First-principles data

Compound; Symmetry; Case; Theory; Remark; Result
Mg2CdO3; No. 187; -; MACE-MPA-0 (machine-learned potential); -; formation energy from the elements -2.13 eV atom⁻¹
MgHg2S3; No. 9; -; HSE06; -; "shortest Hg nearest-neighbour distance 2.559 Å; longest Hg–X distance (X = first-shell neighbor) 2.564 Å"
YAlCO; No. 166; -; r2SCAN; -; m_e* 0.39 m_0
Sc3AsS2Se4; No. 8; +0.75% uniaxial strain along [010]; rVV10; -; lowest optical phonon frequency at Γ (imaginary shown as negative) 60.05 cm^-1
Hf2NbTe6; No. 162; -; LDA; doubtful: it includes the strain energy of another functional's geometry; formation energy from the elements -0.64 eV atom⁻¹
Sn2GeSi; No. 5; +2.4% uniaxial strain along [100]; GFN1-xTB (tight binding); -; lowest optical phonon frequency at Γ (imaginary shown as negative) 24.09 cm^-1
Ba2LaTaO6; No. 12; -; HSE06; -; calculated smallest valence-to-conduction band gap at the same k-point 5.207 eV
Ga3P2Sb; I-4m2; at 3 GPa; PET-MAD-S 1.6+D3(BJ) (machine-learned potential); -; "average lattice thermal conductivity at 300 K 27.33 W/(m K); in-plane (⊥ c) lattice thermal conductivity at 300 K 31.12 W/(m K); direction-averaged lattice contribution to the thermal conductivity at 300 K with every element isotopically pure 28.50 W/(m K)"
Be2Zn2Se3Te; R3m; -; HSE06; -; volume 21.4 A^3/atom
Ti3S3Se2Te; R3; at 0.5 GPa; r2SCAN+D3(BJ); -; density of electronic states g(E) within roughly 0.2 eV on either side of the Fermi level 0.257 states/eV per atom
Rb2TlPO4; Imm2; -; r2SCAN; -; "lattice constant a 5.825 Å; lattice constant b 8.320 Å; c 6.246 Å; ρ 5.159 g/cc; nearest-neighbor distance averaged over all atoms 1.974 Å"
Ta2GaC MAX phase; P63/mmc; -; SevenNet-l3i5 (machine-learned potential); without LO-TO splitting; highest phonon wavenumber at q = 0 (without LO–TO splitting) 600 cm^-1
Cd2Si3GeO10; P-1; -; vdW-DF-cx; -; calculated smallest valence-to-conduction band gap at the same k-point 3.117 eV
VHfTaO6; P42nm; -; PET-OMat-S (machine-learned potential); -; "G_Hill 83.96 GPa; Hill Young's modulus E_H 221.7 GPa; C11 263.9 GPa; C12 180.8 GPa; C13 142.0 GPa; C33 412.4 GPa"
MgRuGa; No. 107; -; HSE06; -; volume 15.3 A^3/atom
Ba2IrO4; I4/mmm; -1.5% uniaxial strain along [110]; HSE06; -; "density of electronic states g(E) within roughly 0.2 eV on either side of the Fermi level 0.387 states/eV per atom; total energy per atom referenced to zero strain 2.012 meV atom⁻¹; longitudinal stress in uniaxial tension (+) or compression (−) -2.840 GPa"
SrRh2Sn2; I4/mmm; -; WC; doubtful: it includes the strain energy of another functional's geometry; formation energy from the elements -0.63 eV atom⁻¹
In2Ga3Ge; No. 6; -; HSE06; doubtful: the cell and its end members may not have kept one structure; ΔH_mix relative to InGa2 (I4/mmm) and InGe2 (I4/mmm) -1.883 meV atom⁻¹
Ba2AgSb; Fm-3m; on the lattice of Ca2AgSb; WC; -; calculated band gap E_g 0.00 eV
YAlF6; No. 225; -; RPA@r2SCAN; -; formation energy from the elements -4.09 eV atom⁻¹
Ba3MgC4N8; No. 166; -; evGW0@PBEsol; -; calculated band gap E_g 4.29 eV
V2ZnN; No. 194; -; HSE06; doubtful: it includes the strain energy of another functional's geometry; formation energy from the elements -0.71 eV atom⁻¹
Ba2PBr; No. 166; -; HSE06; -; calculated band gap E_g 1.87 eV
FrCsBaSrF6; No. 216; -; WC; doubtful; harmonic mean of the directional hole effective masses 1.447 m_0
ZrSn3SSe7; No. 156; -; HISS; -; calculated smallest valence-to-conduction band gap at the same k-point 1.835 eV
Hf2ZrC2N; I4mm; -; HSE06; doubtful: it includes the strain energy of another functional's geometry; formation energy from the elements -1.35 eV atom⁻¹
CoCu8; No. 139; on the lattice of CoNi8; r2SCAN; without LO-TO splitting; highest phonon wavenumber at q = 0 (without LO–TO splitting) 285 cm^-1
AcAgOTe; P4/nmm; -; PBEsol; -; lowest optical phonon frequency at Γ (imaginary shown as negative) 50.46 cm^-1
NaSrScF6; No. 149; -; PET-MAD-S 1.6 (machine-learned potential); -; "G_Hill 23.10 GPa; Hill Young's modulus E_H 60.74 GPa; C11 86.11 GPa; C12 45.60 GPa; C13 43.87 GPa; C33 61.52 GPa"
Sr2LaRuO6; No. 2; -; HSE06; not the ground state; volume 14.6 A^3/atom
VFeCoGa; F-43m; -; r2SCAN; "doubtful; without LO-TO splitting"; highest phonon wavenumber at q = 0 (without LO–TO splitting) 256 cm^-1
ZrCuSn; No. 186; +1% biaxial strain in the (0001) plane; HSE06; without LO-TO splitting; highest phonon wavenumber at q = 0 (without LO–TO splitting) 205 cm^-1